Relaxed structures from a DFT study of these cases:
- an O vacancy with added 2 F near the interface of SiO2 on the polar faces of Al0.25Ga0.75N
- an O vacancy near the interface of SiO2 on the polar faces of Al0.25Ga0.75N

They can include metastable forms and reference structures, such as a clean host or a free molecule. Learned potentials proposed many of the starting structures, and made any amorphous part.

A periodic cell (Al20F2Ga59H6N75O72Si33, charge +2), relaxed in r2SCAN:
267
Lattice="11.4786 0 0 -0.4415 11.4701 0 0.8757 -0.6175 24.9292" pbc="T T T"
N 8.488 7.176 0.503
N 2.293 8.837 0.45
N 4.619 11.06 0.592
N 9.396 4.156 0.695
N 3.289 5.717 0.728
N 0.152 6.447 0.708
N 5.416 7.933 0.69
N 6.236 4.899 0.752
N 7.779 10.323 0.848
N 1.876 0.415 0.868
N 10.369 1.13 0.935
N 7.218 1.904 0.871
N 4.123 2.696 0.95
N 1.027 3.397 0.854
N 10.748 9.563 0.851
Ga 10.286 7.714 1.233
Ga 4.086 9.297 1.218
Ga 3.738 0.847 1.306
Ga 11.149 4.702 1.339
Ga 8.028 5.409 1.26
Ga 1.911 7.035 1.267
Ga 7.213 8.515 1.308
Al 1.045 10.066 1.282
Ga 6.79 0.083 1.35
Ga 9.01 2.39 1.404
Ga 2.778 3.977 1.431
Al 5.013 6.18 1.382
Al 9.48 10.853 1.437
Al 0.591 1.658 1.455
Ga 5.902 3.172 1.495
N 10.267 7.734 3.219
N 4.098 9.237 3.226
N 1.093 9.996 3.206
N 6.766 0.097 3.307
N 3.717 0.865 3.285
N 0.619 1.656 3.325
N 11.164 4.704 3.293
N 8.028 5.461 3.252
N 4.999 6.231 3.284
N 1.964 7.027 3.26
N 7.152 8.495 3.264
N 9.437 10.805 3.316
N 8.968 2.414 3.356
N 5.901 3.217 3.411
N 2.8 4.009 3.368
Ga 1.943 0.337 3.878
Ga 10.32 1.132 3.929
Ga 4.113 2.662 3.94
Ga 1.024 3.446 3.947
Ga 9.386 4.221 3.921
Al 6.31 4.99 3.919
Al 3.254 5.765 3.908
Ga 0.159 6.499 3.872
Ga 8.509 7.236 3.893
Al 5.415 8.002 3.869
Al 2.374 8.774 3.885
Ga 10.778 9.513 3.865
Ga 7.656 10.282 3.916
Ga 4.562 11.03 3.915
Ga 7.201 1.883 3.962
N 1.923 0.364 5.83
N 6.312 4.998 5.819
N 3.22 5.786 5.816
N 5.402 8.052 5.787
N 2.389 8.766 5.82
N 10.764 9.54 5.822
N 10.308 1.134 5.87
N 7.178 1.861 5.904
N 4.101 2.669 5.884
N 0.983 3.467 5.886
N 9.43 4.238 5.875
N 0.174 6.483 5.855
N 8.515 7.272 5.855
N 7.615 10.33 5.88
N 4.58 11.03 5.887
Ga 8.968 2.421 6.449
Ga 2.777 3.988 6.443
Al 11.173 4.731 6.443
Al 1.916 7.013 6.426
Al 6.747 0.105 6.474
Ga 3.686 0.864 6.482
Ga 0.604 1.645 6.476
Ga 5.882 3.212 6.476
Ga 8.066 5.489 6.508
Ga 4.998 6.274 6.503
Ga 10.293 7.771 6.462
Ga 7.161 8.528 6.497
Al 4.126 9.28 6.459
Ga 1.044 10.057 6.466
Ga 9.419 10.804 6.455
N 11.168 4.718 8.333
N 1.913 6.999 8.339
N 6.739 0.127 8.371
N 3.651 0.918 8.445
N 0.63 1.611 8.428
N 8.96 2.418 8.374
N 5.843 3.261 8.432
N 2.803 3.96 8.383
N 10.263 7.815 8.423
N 4.161 9.261 8.38
N 1.049 10.13 8.44
N 9.426 10.806 8.4
N 8.021 5.482 8.466
N 5.048 6.28 8.506
N 7.12 8.512 8.469
Al 4.101 2.706 8.938
Ga 0.111 6.506 8.948
Ga 2.365 8.799 8.943
Ga 10.291 1.14 8.99
Ga 7.177 1.932 8.99
Ga 1.027 3.435 8.995
Ga 9.403 4.204 9
Ga 3.262 5.724 9.034
Ga 7.643 10.316 9.002
Ga 4.54 11.072 9.039
Al 1.94 0.402 9.073
Al 6.306 4.98 9.127
Ga 8.503 7.275 9.107
Ga 10.769 9.578 9.104
Al 5.406 8.041 9.164
N 4.053 2.777 10.783
N 10.261 1.184 10.909
N 7.203 1.943 10.921
N 0.979 3.39 10.928
N 9.426 4.147 10.913
N 0.125 6.555 10.886
N 2.338 8.736 10.882
N 7.67 10.336 10.916
N 1.953 0.445 11.039
N 3.188 5.77 11.03
N 4.505 11.061 11.027
N 6.311 4.96 11.09
N 8.514 7.289 11.054
N 10.802 9.64 11.119
Al 1.859 7.005 11.221
N 5.332 8.117 11.164
Ga 6.758 0.156 11.521
Ga 3.782 1.047 11.545
Al 0.52 1.655 11.534
Al 8.944 2.419 11.52
Ga 11.186 4.722 11.497
Ga 5.802 3.114 11.575
Ga 2.73 3.947 11.627
Ga 1.168 10.1 11.643
Ga 9.386 10.898 11.568
Ga 8.137 5.449 11.667
Ga 7.197 8.592 11.702
Al 3.926 9.377 11.691
Ga 4.972 6.251 11.809
Ga 10.295 7.793 11.764
O 5.053 1.961 13.002
O 2.697 9.79 13.135
O 11.676 1.415 13.198
F 8.883 2.327 13.177
H 2.681 3.802 13.159
O 11.434 5.109 13.244
O 7.003 0.01 13.282
H 10.469 7.875 13.295
O 8.76 5.292 13.352
O 7.592 9.002 13.444
O 5.032 5.986 13.616
O 9.155 11.122 13.694
Si 7.552 10.494 14.048
Si 10.134 5.127 14.19
Si 10.984 0.455 14.254
F 11.541 10.676 14.294
O 3.322 7.677 14.517
Si 5.198 2.253 14.624
O 6.383 3.383 14.738
Si 3.053 9.257 14.691
Si 4.168 6.342 14.938
O 4.47 9.989 14.901
O 3.721 2.721 15.091
O 10.158 3.766 15.056
O 3.006 5.23 15.207
O 10.2 6.383 15.234
O 5.571 0.993 15.545
O 10.829 1.25 15.633
O 6.973 10.538 15.563
O 1.169 3.233 15.659
Si 2.697 3.752 15.803
O 7.812 5.518 15.859
O 1.984 9.461 15.879
Si 5.401 10.905 15.86
Si 11.106 2.846 15.974
Si 7.131 4.022 16.043
O 5.065 6.575 16.306
Si 9.006 6.581 16.302
O 8.718 8.187 16.483
O 8.127 2.943 16.714
O 10.977 9.592 16.695
O 5.93 4.255 17.108
Si 1.03 9.332 17.201
O 4.915 10.539 17.346
O 2.993 3.79 17.365
Si 9.519 9.308 17.369
O 10.613 3.062 17.509
Si 5.607 5.751 17.641
O 8.645 10.654 17.625
O 9.498 6.111 17.767
Si 9.071 2.916 18.046
O 1.11 7.878 17.951
O 1.5 10.487 18.255
O 6.948 6.247 18.462
Si 3.158 4.593 18.739
O 4.406 5.633 18.703
O 8.937 1.524 18.829
Si 8.509 -0.019 18.942
Si 8.44 5.72 18.934
O 9.883 8.82 18.872
Si 4.96 10.982 18.905
O 8.565 4.101 19.047
O 1.854 5.501 19.016
O 4.513 0.857 19.114
O 6.932 -0.1 19.154
Si 1.407 7.023 19.321
Si 1.712 -0.404 19.766
O 3.441 3.402 19.778
O 4.481 9.704 19.805
O 2.103 1.157 19.937
Si 3.59 1.824 20.05
O 2.619 7.79 20.069
Si 9.973 9.781 20.191
O 11.218 10.8 20.171
O 8.918 6.424 20.305
O 11.594 6.84 20.305
O 8.684 10.737 20.263
Si 3.293 9.097 20.737
O 2.186 10.273 20.837
Si 10.195 7.077 21.069
O 10.049 8.67 21.342
O 4.31 1.861 21.497
O 5.848 -0.239 22.08
O 3.664 8.682 22.276
Si 5.232 1.154 22.581
O 10.114 6.432 22.59
O 5.345 4.159 23.242
O 1.564 7.302 23.239
O 6.156 8.629 23.156
O 11.497 4.248 23.296
O 10.183 1.9 23.405
O 6.422 1.956 23.355
O 8.792 4.1 23.381
O 2.751 4.686 23.354
O 7.403 6.235 23.41
O 1.554 0.886 23.504
O 4.698 6.582 23.529
Ga 6.02 10.36 23.541
O 8.203 -0.564 23.576
O 8.729 8.32 23.578
Si 2.692 8.382 23.557
O 10.341 10.341 23.623
O 4.145 0.603 23.724
Ga 7.035 3.755 23.729
Ga 1.187 5.566 23.673
Si 8.962 6.735 23.688
O 1.973 9.854 23.685
Si 10.214 3.449 23.803
Si 6.156 7.228 23.839
Ga 11.286 0.584 23.871
Si 4.197 5.064 23.858
Si 2.711 -0.067 24.034
Si 8.866 9.85 24
H 8.073 1.254 24.774
H 1.932 2.772 24.757
H 11.57 9.039 24.758
H 5.085 2.127 24.865

A periodic cell (Al20F2Ga59H6N75O72Si33), relaxed in r2SCAN:
267
Lattice="11.4786 0 0 -0.4415 11.4701 0 0.8757 -0.6175 24.9292" pbc="T T T"
N 8.478 7.184 0.502
N 2.281 8.848 0.45
N 4.609 11.067 0.584
N 9.384 4.164 0.685
N 6.223 4.903 0.746
N 3.276 5.727 0.723
N 0.14 6.456 0.704
N 5.407 7.941 0.688
N 1.015 3.405 0.847
N 10.738 9.575 0.845
N 7.771 10.332 0.84
N 1.86 0.423 0.864
N 10.358 1.14 0.927
N 7.207 1.912 0.865
N 4.114 2.707 0.951
Ga 10.276 7.724 1.236
Ga 4.077 9.307 1.218
Ga 6.777 0.092 1.347
Ga 3.727 0.857 1.302
Ga 11.135 4.71 1.338
Ga 8.013 5.414 1.257
Ga 1.901 7.042 1.268
Ga 7.203 8.526 1.311
Al 1.034 10.077 1.286
Ga 8.996 2.4 1.403
Ga 2.767 3.985 1.428
Al 5.002 6.184 1.377
Al 9.469 10.865 1.438
Al 0.577 1.667 1.456
Ga 5.892 3.179 1.498
N 8.016 5.469 3.243
N 10.257 7.743 3.214
N 4.087 9.244 3.22
N 1.083 10.004 3.202
N 6.757 0.106 3.299
N 3.707 0.872 3.278
N 0.609 1.664 3.32
N 8.957 2.423 3.346
N 11.152 4.711 3.284
N 4.988 6.239 3.277
N 1.954 7.035 3.255
N 7.141 8.505 3.259
N 9.427 10.814 3.31
N 5.891 3.225 3.41
N 2.789 4.018 3.361
Ga 1.932 0.349 3.878
Ga 10.307 1.144 3.928
Ga 4.102 2.671 3.939
Ga 1.012 3.456 3.946
Ga 9.373 4.23 3.92
Al 6.3 4.997 3.917
Al 3.244 5.772 3.906
Ga 0.146 6.504 3.873
Ga 8.497 7.244 3.892
Al 5.405 8.009 3.867
Al 2.363 8.782 3.883
Ga 10.764 9.523 3.867
Ga 7.644 10.294 3.916
Ga 4.553 11.04 3.913
Ga 7.192 1.892 3.963
N 1.917 0.368 5.825
N 6.304 5.004 5.812
N 3.213 5.789 5.808
N 0.168 6.484 5.847
N 8.505 7.276 5.845
N 5.394 8.056 5.78
N 2.384 8.769 5.812
N 10.756 9.543 5.816
N 10.3 1.141 5.862
N 7.171 1.865 5.899
N 4.093 2.674 5.878
N 0.975 3.473 5.878
N 9.422 4.243 5.867
N 7.605 10.336 5.873
N 4.575 11.034 5.88
Ga 8.962 2.427 6.449
Ga 2.766 3.991 6.445
Al 11.163 4.732 6.444
Al 1.908 7.015 6.423
Al 6.742 0.112 6.474
Ga 3.679 0.868 6.479
Ga 0.596 1.65 6.472
Ga 5.875 3.217 6.476
Ga 8.059 5.494 6.51
Ga 4.991 6.277 6.503
Ga 10.284 7.774 6.46
Ga 7.156 8.534 6.497
Al 4.12 9.284 6.455
Ga 1.037 10.061 6.462
Ga 9.412 10.812 6.451
N 11.162 4.716 8.325
N 1.911 7 8.327
N 6.732 0.133 8.365
N 3.648 0.919 8.437
N 0.626 1.613 8.421
N 8.955 2.421 8.369
N 5.839 3.265 8.427
N 2.799 3.96 8.377
N 10.256 7.81 8.408
N 4.156 9.263 8.373
N 1.045 10.13 8.433
N 9.419 10.809 8.391
N 8.015 5.482 8.461
N 5.043 6.282 8.5
N 7.114 8.514 8.463
Al 4.095 2.712 8.937
Ga 0.1 6.507 8.945
Ga 2.36 8.796 8.932
Ga 10.283 1.145 8.98
Ga 7.173 1.938 8.989
Ga 1.019 3.443 9.002
Ga 9.397 4.207 9.001
Ga 3.256 5.724 9.034
Ga 7.633 10.318 8.994
Ga 4.537 11.075 9.034
Al 1.934 0.407 9.056
Al 6.304 4.983 9.127
Ga 8.495 7.274 9.108
Ga 10.752 9.573 9.082
Al 5.404 8.043 9.158
N 4.063 2.765 10.775
N 10.266 1.182 10.901
N 7.207 1.941 10.921
N 0.99 3.384 10.929
N 9.419 4.147 10.91
N 0.133 6.541 10.871
N 2.336 8.733 10.877
N 7.666 10.334 10.909
N 1.951 0.438 11.022
N 3.19 5.768 11.024
N 4.507 11.057 11.023
N 6.309 4.96 11.086
N 8.517 7.279 11.05
N 10.789 9.626 11.088
Al 1.856 6.994 11.208
N 5.331 8.114 11.156
Ga 6.766 0.154 11.517
Ga 3.784 1.042 11.523
Al 0.523 1.656 11.522
Al 8.953 2.422 11.506
Ga 11.185 4.717 11.493
Ga 9.391 10.894 11.53
Ga 5.801 3.112 11.562
Ga 2.731 3.935 11.647
Ga 1.141 10.09 11.568
Ga 8.152 5.439 11.67
Ga 7.208 8.584 11.688
Al 3.93 9.371 11.689
Ga 4.973 6.242 11.797
Ga 10.302 7.778 11.764
O 5.061 1.968 13.013
O 11.693 1.392 13.188
F 8.897 2.307 13.166
H 2.772 3.792 13.163
O 11.421 5.108 13.24
O 2.761 9.751 13.151
O 6.997 -0.004 13.284
H 10.516 7.856 13.28
O 8.728 5.299 13.375
O 7.59 8.986 13.44
O 5.037 5.997 13.615
O 9.158 11.111 13.683
Si 7.561 10.479 14.028
Si 10.982 0.445 14.24
Si 10.116 5.128 14.172
F 11.536 10.668 14.321
Si 5.211 2.24 14.63
O 3.326 7.654 14.594
Si 3.085 9.239 14.706
O 6.39 3.376 14.765
Si 4.192 6.321 14.951
O 4.503 9.956 14.954
O 3.74 2.682 15.139
O 10.147 3.764 15.053
O 3.043 5.203 15.237
O 10.204 6.365 15.249
O 5.601 0.978 15.547
O 10.823 1.248 15.618
O 1.174 3.221 15.646
O 7.011 10.531 15.559
Si 2.706 3.726 15.808
Si 11.104 2.846 15.95
O 7.819 5.499 15.915
O 1.996 9.472 15.883
Si 5.444 10.896 15.87
Si 7.144 4.002 16.067
O 5.108 6.546 16.314
Si 9.026 6.563 16.316
O 8.728 8.171 16.51
O 8.136 2.913 16.736
O 10.983 9.592 16.715
O 5.948 4.222 17.146
Si 1.043 9.337 17.2
O 2.967 3.764 17.381
Si 9.526 9.296 17.384
O 4.985 10.551 17.372
O 10.633 3.049 17.501
Si 5.628 5.727 17.653
O 8.644 10.638 17.653
O 9.518 6.109 17.79
O 1.122 7.885 17.96
Si 9.1 2.903 18.051
O 1.516 10.495 18.254
O 6.958 6.222 18.497
Si 3.161 4.583 18.738
O 4.409 5.622 18.698
O 8.976 1.514 18.848
Si 8.46 5.707 18.949
O 9.899 8.815 18.888
Si 4.991 10.984 18.93
Si 8.53 -0.024 18.972
O 1.863 5.501 19.021
O 4.53 0.852 19.131
O 8.598 4.088 19.058
O 6.956 -0.087 19.213
Si 1.42 7.024 19.326
Si 1.735 -0.401 19.766
O 3.454 3.403 19.787
O 4.499 9.69 19.802
O 2.126 1.159 19.948
Si 3.615 1.826 20.071
O 2.634 7.789 20.07
Si 10 9.777 20.204
O 11.241 10.801 20.17
O 8.934 6.416 20.32
O 11.609 6.831 20.313
O 8.713 10.731 20.288
Si 3.312 9.094 20.743
O 2.206 10.271 20.832
Si 10.212 7.071 21.083
O 10.085 8.666 21.352
O 4.34 1.882 21.508
O 5.784 -0.265 22.084
O 3.666 8.67 22.278
Si 5.249 1.151 22.599
O 10.115 6.433 22.602
O 5.332 4.169 23.245
O 1.55 7.319 23.239
O 6.166 8.633 23.152
O 11.483 4.261 23.289
O 2.742 4.713 23.342
O 6.447 1.929 23.373
O 10.185 1.914 23.383
O 8.769 4.098 23.378
O 7.399 6.253 23.405
O 1.542 0.888 23.49
O 4.685 6.603 23.538
Ga 6.013 10.367 23.526
O 8.197 -0.56 23.564
O 8.742 8.331 23.569
Si 2.688 8.39 23.56
O 10.333 10.355 23.607
O 4.128 0.647 23.74
Ga 7.009 3.715 23.728
Ga 1.175 5.579 23.678
Si 8.954 6.746 23.692
O 1.985 9.87 23.67
Si 10.199 3.46 23.796
Si 4.194 5.076 23.85
Si 6.149 7.236 23.84
Ga 11.276 0.597 23.875
Si 2.706 -0.05 24.031
Si 8.861 9.862 23.995
H 8.044 1.267 24.769
H 1.92 2.779 24.751
H 11.559 9.05 24.752
H 5.079 2.138 24.867

A periodic cell (Al20F2Ga59H6N75O72Si33, charge +1, net moment 1 μB), relaxed in r2SCAN:
267
Lattice="11.4786 0 0 -0.4415 11.4701 0 0.8757 -0.6175 24.9292" pbc="T T T"
N 2.283 8.829 0.436
N 8.48 7.168 0.482
N 4.609 11.051 0.575
N 9.388 4.144 0.676
N 6.229 4.88 0.739
N 3.284 5.704 0.704
N 0.147 6.433 0.693
N 5.409 7.92 0.671
N 1.018 3.378 0.842
N 10.737 9.55 0.838
N 7.767 10.313 0.835
N 1.86 0.4 0.863
N 10.358 1.122 0.93
N 7.211 1.89 0.866
N 4.119 2.682 0.948
Ga 8.017 5.394 1.246
Ga 10.278 7.698 1.223
Ga 4.08 9.286 1.201
Ga 6.775 0.07 1.345
Ga 3.728 0.833 1.298
Ga 11.14 4.685 1.328
Ga 1.908 7.017 1.253
Ga 7.203 8.503 1.299
Al 1.034 10.051 1.275
Ga 8.997 2.381 1.403
Ga 2.771 3.961 1.413
Al 5.006 6.161 1.363
Al 9.469 10.841 1.43
Al 0.578 1.642 1.459
Ga 5.895 3.157 1.494
N 8.019 5.429 3.238
N 1.958 6.992 3.242
N 10.259 7.702 3.204
N 4.093 9.208 3.207
N 1.084 9.964 3.194
N 6.759 0.069 3.3
N 3.71 0.835 3.277
N 0.61 1.625 3.324
N 2.792 3.977 3.349
N 11.154 4.669 3.276
N 4.993 6.2 3.265
N 7.145 8.467 3.25
N 9.429 10.776 3.306
N 8.959 2.387 3.351
N 5.893 3.188 3.409
Ga 1.935 0.307 3.867
Ga 10.307 1.103 3.925
Ga 4.103 2.634 3.935
Ga 1.018 3.419 3.939
Ga 9.377 4.192 3.918
Al 6.302 4.959 3.914
Al 3.249 5.727 3.891
Ga 0.149 6.461 3.857
Ga 8.5 7.202 3.88
Al 5.407 7.968 3.852
Al 2.369 8.739 3.863
Ga 10.766 9.48 3.854
Ga 7.646 10.254 3.907
Ga 4.555 11 3.905
Ga 7.192 1.856 3.959
N 1.923 0.311 5.819
N 6.304 4.95 5.815
N 3.22 5.727 5.793
N 0.168 6.422 5.833
N 8.507 7.217 5.839
N 5.397 7.999 5.768
N 2.392 8.711 5.789
N 10.756 9.482 5.811
N 10.3 1.084 5.87
N 7.173 1.817 5.902
N 4.095 2.623 5.882
N 0.981 3.42 5.876
N 9.425 4.189 5.874
N 7.609 10.283 5.875
N 4.58 10.982 5.878
Ga 8.962 2.374 6.444
Al 11.17 4.673 6.446
Al 1.913 6.952 6.395
Ga 10.289 7.704 6.443
Al 4.123 9.225 6.438
Ga 1.048 9.994 6.432
Ga 9.417 10.749 6.442
Al 6.745 0.062 6.463
Ga 3.683 0.815 6.47
Ga 0.604 1.597 6.45
Ga 5.874 3.164 6.477
Ga 2.769 3.941 6.454
Ga 8.058 5.438 6.505
Ga 4.984 6.222 6.501
Ga 7.156 8.473 6.476
N 11.169 4.633 8.338
N 1.915 6.92 8.278
N 6.739 0.078 8.366
N 3.65 0.849 8.444
N 0.632 1.539 8.405
N 8.957 2.355 8.381
N 5.841 3.194 8.443
N 2.8 3.895 8.396
N 10.26 7.716 8.401
N 7.116 8.441 8.449
N 4.166 9.194 8.354
N 1.057 10.041 8.4
N 9.426 10.731 8.41
N 8.011 5.41 8.47
N 5.031 6.216 8.501
Ga 10.302 1.084 8.934
Al 4.094 2.648 8.945
Ga 0.143 6.434 8.945
Ga 2.368 8.687 8.92
Al 1.926 0.311 9.013
Ga 7.174 1.878 8.998
Ga 1.03 3.356 9.013
Ga 9.399 4.147 8.992
Ga 10.788 9.466 9.023
Ga 7.615 10.239 8.962
Ga 4.545 10.994 9.003
Al 6.285 4.922 9.126
Ga 3.229 5.678 9.072
Ga 8.492 7.205 9.092
Al 5.405 7.971 9.145
N 4.067 2.668 10.799
N 2.362 8.624 10.818
N 10.281 1.09 10.894
N 9.409 4.062 10.933
N 0.157 6.433 10.853
N 7.652 10.25 10.897
N 1.933 0.317 10.974
N 7.239 1.879 10.965
N 0.984 3.253 10.964
N 3.175 5.689 11.034
N 4.53 10.982 11.018
N 6.285 4.894 11.091
N 8.488 7.197 11.058
N 10.828 9.498 11.08
N 5.343 8.052 11.151
Ga 9.424 10.749 11.296
Ga 3.736 0.917 11.386
Al 8.985 2.329 11.424
Ga 11.207 4.638 11.435
Ga 6.771 0.084 11.531
Al 0.552 1.501 11.545
Al 1.845 6.931 11.51
Ga 5.798 3.058 11.597
Ga 8.109 5.365 11.637
Al 3.918 9.28 11.634
Ga 1.203 9.954 11.557
Ga 2.738 3.87 11.665
Ga 10.322 7.651 11.71
Ga 7.196 8.517 11.716
Ga 4.934 6.187 11.802
O 5.207 2.089 13.106
O 2.691 9.741 13.067
O 11.688 0.974 13.197
H 2.733 3.718 13.185
O 11.323 4.942 13.229
F 1.633 7.194 13.152
O 7.103 0.049 13.291
F 9.338 2.081 13.284
O 8.627 5.146 13.39
O 7.598 8.982 13.47
O 5.036 6.09 13.639
Si 10.396 0.988 14.118
Si 10.038 5.144 14.113
Si 7.5 10.452 14.129
O 9.084 11.096 14.134
H 10.151 7.467 14.459
Si 5.293 2.417 14.69
Si 3.035 9.419 14.669
O 6.464 3.563 14.83
O 3.676 7.966 14.811
O 4.197 10.513 14.867
Si 4.267 6.478 15.003
O 10.046 6.672 15.032
O 3.813 2.885 15.16
O 3.047 5.422 15.284
O 10.196 4.213 15.399
O 10.694 1.663 15.523
O 6.775 10.454 15.584
O 5.758 1.22 15.673
O 1.228 3.423 15.725
Si 2.784 3.924 15.841
O 1.849 9.56 15.767
Si 5.741 -0.38 15.888
O 7.824 5.65 15.897
Si 11.17 3.127 16.098
Si 7.194 4.127 16.149
Si 8.911 6.759 16.338
O 5.193 6.57 16.376
O 8.683 8.357 16.465
O 10.938 9.723 16.636
O 8.255 3.073 16.761
Si 0.997 9.45 17.152
O 6.064 4.304 17.289
O 3.099 3.906 17.404
Si 9.498 9.49 17.352
O 4.797 10.667 17.356
O 8.632 10.836 17.599
O 10.724 3.146 17.657
Si 5.672 5.812 17.744
O 9.554 6.264 17.721
O 1.072 7.995 17.907
Si 9.155 3.027 18.125
O 1.468 10.599 18.212
O 7.028 6.379 18.497
Si 3.196 4.697 18.789
O 4.475 5.707 18.81
O 9.86 8.962 18.836
Si 5.366 -0.368 18.911
O 8.945 1.647 18.907
Si 8.524 5.859 18.945
Si 8.487 0.105 18.956
O 1.882 5.623 18.956
O 6.91 0.017 19.102
O 4.506 0.99 19.139
O 8.672 4.251 19.081
Si 1.424 7.14 19.274
Si 1.699 -0.31 19.743
O 3.397 3.507 19.847
O 4.475 9.817 19.806
O 2.099 1.243 19.944
O 2.654 7.897 19.983
Si 3.578 1.924 20.105
O 11.191 10.93 20.122
Si 9.965 9.892 20.181
O 8.986 6.578 20.292
O 11.634 6.95 20.284
O 8.651 10.815 20.253
Si 3.293 9.184 20.726
O 2.148 10.33 20.803
Si 10.259 7.187 21.094
O 10.104 8.783 21.325
O 4.306 1.923 21.54
O 5.789 -0.237 22.067
O 3.645 8.708 22.242
Si 5.233 1.164 22.603
O 10.141 6.492 22.578
O 6.149 8.636 23.141
O 5.357 4.197 23.208
O 1.569 7.297 23.209
O 11.474 4.269 23.271
O 2.752 4.69 23.323
O 6.43 1.936 23.384
O 10.188 1.909 23.369
O 8.778 4.108 23.365
O 7.402 6.257 23.376
O 1.54 0.875 23.489
O 4.67 6.611 23.522
O 8.735 8.331 23.547
Si 2.693 8.38 23.541
Ga 6.008 10.374 23.509
O 8.195 -0.563 23.555
O 10.33 10.35 23.618
O 4.124 0.622 23.736
Ga 7.017 3.716 23.722
Ga 1.19 5.561 23.668
Si 8.957 6.746 23.672
O 1.971 9.851 23.668
Si 10.202 3.454 23.785
Si 4.201 5.071 23.828
Si 6.145 7.233 23.82
Ga 11.274 0.593 23.88
Si 2.7 -0.069 24.032
Si 8.855 9.856 23.993
H 1.921 2.742 24.745
H 11.558 9.03 24.746
H 8.049 1.245 24.77
H 5.097 2.109 24.865
